Formula & Case & Theory & Remark & Result \\
\hline
Zn at the coincidence interface of Cu(111) with Ta-terminated trigonal Ta2N(0001) & one solute atom per 0.72 nm², matched at 13:9 surface cells, rotated by 13.9°, Ta2N strained by -1.2% and -1.2% & RPBE & the same calculation in r2SCAN missed its lab check; an idealized interface, with no sites tried inside the Ta2N; the conductor would break within itself first & Rice-Wang ΔW$_{sep}$ per solute, solute retained on the cleaved Cu surface (< 0 embrittling) -0.12 eV \\
one N atom replacing one O atom in a-InGaZnO$_4$ at a reduced density of 4.75 g/cm³ & O site with d(O–Ga) = 1.83 Å, d(O–Zn) = 2.00 Å, d(O–In) = 2.06 Å in the defect-free cell & HISS & a learned potential made the glass; not checked against measurements, and a related check on crystals missed; one site in one model & reaction energy ΔE for V_O (charge 0) + ½N$_2$ → filled site (charge -1) with E$_F$ at the conduction band minimum (negative if favourable) -0.37 eV; reaction energy ΔE for V_O (charge +2) + ½N$_2$ → filled site (charge -1) with E$_F$ at the conduction band minimum (negative if favourable) -1.63 eV \\
N dangling bond (backed by two Ga and one Al) with added H near the interface of SiO2 on the polar faces of Al0.25Ga0.75N & 1.1 Å into the Al$_{0.25}$Ga$_{0.75}$N from its (000-1) nitrogen-face interface with SiO$_2$ (interface 2) & r²SCAN & one site in one model; this method missed its lab check & N–H bond length in charge state 0 1.026 Å; harmonic N-H stretch wavenumber, charge state 0 3363 cm^-1; anharmonically corrected N-H stretching frequency, q = 0 3208 cm^-1; harmonic N-D stretching-mode wavenumber in the 0 charge state 2457 cm^-1; anharmonic N-D stretch wavenumber at charge state 0 2374 cm^-1 \\
amorphous In-Ga-Zn oxide (In:Ga:Zn = 10:1:1) & O atom (bonded to 2 In and 1 Ga; 2.83 Å from the defect) at an O vacancy holding one H (charge +1; as H on metal; the missing O was bonded to 2 In and 1 Ga; nearest metals Ga at 2.0 Å, In at 2.4 Å, In at 2.7 Å, In at 3.1 Å and In at 3.3 Å) & r²SCAN & such values missed their lab check; a learned potential made the glass & electric quadrupole coupling constant C_Q of the O-17 nucleus 4.22 MHz; asymmetry parameter η of the electric field gradient tensor 0.51 \\